{"formula": "α-cristobalite SiO2(101) with 4.9 single silanols per nm²", "case": "band of the Si-O stretch of OH bonded to Si (mixed with the bend of OH bonded to Si; motion of the slab's own bonds; 6 modes per cell) at the reacting site before the step O-H* + SiMe2(NMe2)2 → O-SiMe2(NMe2)* + HNMe2, 1.6 nm² cell", "xc": "r²SCAN+rVV10", "mean length of the bonds involved in the stretch [Å]": 1.630, "longitudinal interatomic force constant (Cartesian IFC) of the bond [eV/Å²]": 26.3, "portion of the band attributable to the stated motion [%]": 55}